Calculated properties

HISS run on GaAs (gallium arsenide), nearest-neighbor Zn_Ga–V_As pair, N↑ − N↓ equivalent to 0 μB at q = 0 and 1 μB at q = -1, higher-lying local minimum at q = 0 (remark: one charge is never the lowest (negative U); such barriers missed their lab check, and real ones can be far lower) finished: classical electron capture barrier at charge 0 from the configuration coordinate diagram = 0.01 eV, Marcus barrier for electron capture in charge state 0 = 0.00 eV, Marcus-theory energy barrier to hole capture, initial charge -1 = 0.40 eV
rev-vdW-DF2 run on cyclo[CCCHCH2CHCCHCH] adsorbed on Pt(111) finished: nearest-neighbour C_ads–Pt_surf distance = 1.99 Å, longest carbon-carbon bond length in the adsorbate = 1.53 Å
PBEsol ΔSCF on r²SCAN+rVV10 geometries run on hydroxyl-terminated beta-Ga2O3 (010) surface carrying 5.8 OH/nm² at terminal sites and 5.8 OH/nm² at bridging sites, O atom (in C2H3O2; bonded to C, and to Ga of the surface; one of 2 alike) of the adsorbed product of the step OH* + AcOH → OAc* + H2O, adsorption density 0.73 nm⁻² (remark: its lab check passed, but had no case like this; the product may have lower forms) finished: O 1s binding energy (referenced to the vacuum level of the adsorbate-free surface, calibrated to one measured line) = 537.04 eV, ΔBE(O 1s) vs. the substrate peak = 1.27 eV
r²SCAN+rVV10 on rev-vdW-DF2 geometries run on adsorbate-free anatase TiO2(101), ordered monolayer of the carboxylic acid C13H23F3O2 (R-COOH → RCOO* + H*, R = 12,12,12-trifluorododecyl, H* on a surface anion), grafting density 2.58 molecules/nm², 1 per simulation cell (remark: this kind of calculation missed its lab check; such changes were mostly too negative) finished: coating-induced vacuum level shift without band bending = -0.89 eV
r²SCAN ΔSCF on r²SCAN+rVV10 geometries run on hydroxylated monoclinic HfO2(001), with 7.6 bridging OH per nm², surface Hf atom (bonded to 6 O, and to O of the adsorbate; 1.1 Å below the adsorbate-free surface's top heavy atom) beside intact adsorbed RuO4, coverage 0.95 per nm² (remark: its lab check passed, but had no case like this; its calibration, in a metal, may not carry over; less sure for a transition metal in a compound) finished: Hf 4f7/2 binding energy (referenced to the vacuum level of the adsorbate-free surface, calibrated to one measured line) = 21.51 eV
LAK on r²SCAN geometries run on diamond-structure Si (Fd-3m) in which V replaces 0.781% of the atoms (N_V = 3.9×10²⁰ cm⁻³), periodically repeated neutral dopants, lattice constants fixed at the undoped r2SCAN values, no SOC (remark: not checked against measurements; its carriers are neither clearly free nor bound) finished: host-core-aligned shift of the conduction band minimum (CBM) with doping = 0.030 eV, unfolded spectral weight of the conduction band minimum = 91 %, percentage contribution of vanadium to the conduction band minimum (CBM) = 5.3 %, CBM exchange splitting ΔEex (minority − majority) = -0.009 eV
DFT-HSE06 run on 4H-silicon carbide, defect pair of a carbon-on-silicon antisite and vanadium at the silicon position, energetically preferred configuration in each charge state (remark: not checked against measurements) finished: (0/-) charge transition level above the VBM = 2.05 eV, pressure coefficient of the (0/-1) transition level relative to the valence band maximum = 16 meV/GPa, pressure coefficient of the depth of the (0/-1) charge transition level below the conduction band edge = -13 meV/GPa
HSE06 on r²SCAN geometries run on amorphous indium-zinc oxide (2:1 In:Zn), Zn atom (bonded to 4 O; 3.83 Å from the defect) at an O vacancy with one H 2.7 Å away (charge -1; as H on metal; the missing O was bonded to 3 In and 1 Zn; the metals nearest to the vacant site are In at 1.5 Å, In at 2.1 Å, Zn at 2.2 Å, In at 2.4 Å and In at 3.7 Å) (remark: such values missed their lab check; a learned potential made the glass; it may ionize in a larger cell; metals trap two of the electrons, and in HSE06 such forms are almost never as stable as charge +1) finished: ⁶⁷Zn C_Q = 10.3 MHz
binary-encounter-Bethe (BEB) theory on G0W0 levels//ωB97X-D3(BJ) run on gaseous GeCl2Br2, name: dibromodichlorogermane (remark: not checked against measurements) finished: electron-impact total ionization cross section (TICS) at 100 eV = 16.7 Å², electron-impact total ionization cross section (TICS) at 200 eV = 12.5 Å², electron-impact total ionization cross section (TICS) at 500 eV = 7.04 Å², electron-impact total ionization cross section (TICS) at 1000 eV = 4.19 Å²
rev-vdW-DF2 run on MoOCl3* → MoOCl2* + Cl* on Mo(110) already carrying 10.7 × 10¹⁴ NH/cm², lateral cell area: 1.12 nm² (remark: this method missed its lab check on clean surfaces' barriers; the layer rearranges into a higher form than its reference, and a lower one may exist; it may split as it lands) finished: activation energy from the adsorbed reactant = 0.32 eV
optB86b-vdW run on 5-layer stack of H-MoTe2 in AbA BcB CaC BcB AbA stacking, sites labeled bottom to top, uppercase for anions and lowercase for cations (remark: not checked against measurements) finished: mean on-site electrostatic potential of layer 2 with respect to that of layer 1 (layers labeled from the bottom) = -46.8 mV, mean on-site electrostatic potential of layer 3 with respect to that of layer 2 (layers labeled from the bottom) = -52.8 mV, mean on-site electrostatic potential of layer 4 with respect to that of layer 3 (layers labeled from the bottom) = 52.8 mV, mean on-site electrostatic potential of layer 5 with respect to that of layer 4 (layers labeled from the bottom) = 46.8 mV
ωB97M-V/SMD//B3LYP-D4 run on attack of H3PO4(aq) that breaks the Si–N bond of SiF3-N(SiH3)2 (a cluster representing silicon nitride), with 6 extra explicit water molecules and 1 M etchant, via an associative route (remark: this method missed its lab check; ωB97M-V's Si-N barriers are far below those from measured etch rates) finished: Δ‡G at 25 °C (greatest increase from the reactants or any preceding local minimum) = 36.7 kJ/mol, decadic logarithm of the Eyring–Polanyi rate per bond in s⁻¹ at 25 °C with etchant at 1 mol dm⁻³ = 6.4, Eyring log(k2/M⁻¹ s⁻¹) per bond at 25 °C and infinite dilution = 6.4